Simulation summary

crystal  symmetry  system  functional  surface energy γ [J/m^2]
Bi2OF4(510) surface  C2/c  -  r2SCAN  0.4
TlSn2Se3  Immm  (105) surface  r2SCAN+rVV10  0.3